r2SCAN ΔSCF on r2SCAN+rVV10 geometries gives a surface Zr atom (bonded to 6 O, and to Cl of the adsorbate; 1.6 Å below the adsorbate-free surface's top heavy atom) beside intact adsorbed SiMe3Cl on hydroxylated monoclinic ZrO2(-111), with 4.5 bridging OH per nm² (coverage 0.75 per nm²) (remark: its lab check passed, but had no case like this; at best metastable, as a reacted form is lower; less sure for a transition metal in a compound) a zirconium 3d5/2 core-electron binding energy shift (ΔCEBE) from the same level in the substrate of -0.19 eV, an initial-state term of ΔEB(Zr 3d5/2) relative to the substrate line of -0.27 eV and a final-state term of ΔEB(Zr 3d5/2) relative to the substrate peak of 0.08 eV.